{"compound": "indium zinc oxide (amorphous, 1 In per 2 Zn)", "system": "O atom (bonded to 2 In and 3 Zn; 3.95 Å from the defect) at interstitial H (charge +1; as a hydroxyl; nearest metals Zn at 2.4 Å, Zn at 2.5 Å, Zn at 2.5 Å, In at 2.6 Å and Zn at 2.6 Å)", "method": "LAK on r²SCAN geometries", "remark": "such values missed their lab check; a learned potential made the glass", "quadrupole coupling C_Q of ¹⁷O [MHz]": -1.77}